Calculated properties

Formula; System; Functional; Remark; Vertical trap level ET − EV(a-Si₃N₄) for charge +3 → +2 [eV]; Franck-Condon relaxation energy in charge state +2 after the vertical transition from +3 [eV]; Mass-weighted atomic displacement on charge capture or emission, ΔQ (+3/+2) [amu^½ Å]
near-interfacial N_i defect in a SiO₂/Si₃N₄ stack; 1.2 Å from interface 1 in a-SiO₂, bonded to 1 N for q = +3 and to 3 Si for q = -3; HSE06 hybrid DFT; "one site in one model; one charge is only metastable; its rebonding leaves an atom further out short of a bond; not converged with the cell's size; this method missed its lab check; includes rebonding"; 2.07; 3.02; 4.1